DFT results

| Formula | Space group | System | Functional | Remark | Net spin moment of the cell [μB] | Largest spin moment on one atom [μB] |
|---|---|---|---|---|---|---|
| MnGa<sub>12</sub> | #204 | Co incorporated on the Mn sublattice, site fraction 1/4 | DFT-PBEsol | doubtful: two programs disagree under PBEsol | 0.431 | 1.886 |
| OsClBr<sub>3</sub> | #9 | neutral Os vacancy, simulation box of 30 atoms | r2SCAN+rVV10 | - | 12 | 1.604 |
| ordered In<sub>0.375</sub>Al<sub>0.625</sub>P | #160 | Ni incorporated on the Al sublattice (site 4 of 5), site fraction 1/20 | DFT (LDA) | doubtful: the moment doesn't fit the electron count, so bands are partly filled on this k-mesh | 0.869 | 0.387 |
| LiNbO3-type ZnTiO3 | R3c | P substituting for O, 1 in 24 | DFT-PBEsol | - | 1 | 0.339 |
| copper metasilicate (CuSiO<sub>3</sub>) | #51 | Cl incorporated on the O sublattice (2-fold site), site fraction 1/18 | r2SCAN+D3(BJ) | not the ground state | 5 | 0.646 |
| wolframite-type ScNbO4 | P2/c | Ca substituting for Sc, 1 in 4 | SOGGA11 | - | 0.983 | 0.089 |
| Mn2FeTaO6 | R3 | Cr substituting for Mn (site 1 of 2), 1 in 8 | DFT (r2SCAN) | - | 17 | 4.264 |
| RbMgBiCl<sub>6</sub> | #149 | neutral interstitial H, simulation box of 27 atoms | DFT (r2SCAN) | - | 1 | 0.436 |
| Cd3ZnS2Te2 | Pmm2 | neutral Cd vacancy (next to 4 Te), 32-atom cell | DFT (r2SCAN) | doubtful: the moment doesn't fit the electron count, so bands are partly filled on this k-mesh | 0.667 | 0.181 |
| In<sub>5</sub>AlSb<sub>6</sub> | #156 | neutral interstitial Li, simulation box of 36 atoms | hybrid DFT (HSE06) | doubtful | 0.000 | 0.000 |
| FrTl<sub>2</sub>F<sub>7</sub> | #65 | neutral interstitial F, simulation box of 30 atoms | HLE16 | - | 0.998 | 0.653 |
| Ga4Al3P7 | I-4m2 | Si substituting for P (site 3 of 4), 14.3% Si | r2SCAN+D4 | doubtful | 0.143 | 0.059 |
| KMnCl3 | P21/m | neutral Mn interstitial, 30-atom cell | r2SCAN+rVV10 | not the ground state | 33 | 4.454 |
| Na<sub>2</sub>TlInS<sub>4</sub> | #10 | Hg incorporated on the Tl sublattice, site fraction 1/4 | r2SCAN+D3(BJ) | - | 1 | 0.166 |
| Nb3Sb2Te5 | I-43m | Sn substituting for Sb, 1 in 8 | r2SCAN+rVV10 | - | 1 | 0.169 |
| Na<sub>3</sub>Ba<sub>3</sub>SbBi<sub>2</sub> | #157 | neutral interstitial Bi, simulation box of 27 atoms | optB86b-vdW | doubtful | 0.211 | 0.035 |